DFT results

At the r²SCAN level, a Ga atom (bonded to 4 O; 3.62 Å from the defect) at an O vacancy (charge 0; the missing O was bonded to 2 Ga and 1 Zn; nearest metals Ga at 1.2 Å, Ga at 1.5 Å, Zn at 2.7 Å, Ga at 3.5 Å and Zn at 3.6 Å) in a-Ga-Zn-O (cation ratio Ga:Zn = 2:1) (remark: not checked against measurements; a learned potential made the glass; includes a lasting rearrangement of the glass; with the core hole its sign may differ) shows an initial-state Ga 1s binding energy relative to the average for gallium in the defect-free film of -0.20 eV and an initial-state contribution to the Ga 1s binding energy shift, referenced to the same atom with no defect present of 0.18 eV.
According to r²SCAN, a Ga atom (bonded to 4 O; 3.06 Å from the defect) at interstitial H (charge -1; as H on metal; nearest metals Zn at 1.6 Å, In at 1.9 Å, In at 2.8 Å, Ga at 3.1 Å and In at 3.4 Å) in amorphous In-Ga-Zn oxide (In:Ga:Zn = 3:2:1) (remark: not checked against measurements; a learned potential made the glass; usually not the lowest form at this charge; includes a lasting rearrangement of the glass; without the cell's charged background, about 0.2 eV higher per unit of positive charge; with the core hole its sign may differ) has an initial-state Ga 1s binding energy relative to the average for gallium in the defect-free film of -0.26 eV and an initial-state contribution to the Ga 1s binding energy shift, referenced to the same atom with no defect present of -0.21 eV.
According to r²SCAN, a Ga atom (neighbours O at 1.86, 1.91, 1.94 and 2.26 Å; H at 1.68 Å; nearest metal Zn at 3.02 Å; 1.68 Å from the defect) at an O vacancy with one H 5.5 Å away (charge +1; as H on metal; the missing O was bonded to 1 In and 2 Ga; the metals nearest to the vacant site are Ga at 1.8 Å, Ga at 2.1 Å, In at 2.3 Å, Ga at 2.8 Å and Ga at 3.3 Å) in amorphous indium gallium zinc oxide with an atomic ratio of In:Ga:Zn = 2:3:1 (remark: not checked against measurements; a learned potential made the glass; without the cell's charged background, about 0.2 eV higher per unit of positive charge; with the core hole its sign may differ) has an initial-state Ga 1s binding energy relative to the average for gallium in the defect-free film of 0.66 eV and an initial-state contribution to the Ga 1s binding energy shift, referenced to the same atom with no defect present of 0.28 eV.
According to r²SCAN, a Ga atom (bonded to 5 O; 3.97 Å from the defect) at an O vacancy (charge +2; the missing O was bonded to 2 In and 1 Ga; nearest metals Ga at 2.4 Å, In at 2.4 Å, In at 2.4 Å, Zn at 3.0 Å and In at 3.6 Å) in amorphous indium gallium zinc oxide with an atomic ratio of In:Ga:Zn = 1:2:1 (remark: not checked against measurements; a learned potential made the glass; without the cell's charged background, about 0.2 eV higher per unit of positive charge; with the core hole its sign may differ) has an initial-state Ga 1s binding energy relative to the average for gallium in the defect-free film of 0.23 eV and an initial-state contribution to the Ga 1s binding energy shift, referenced to the same atom with no defect present of 0.17 eV.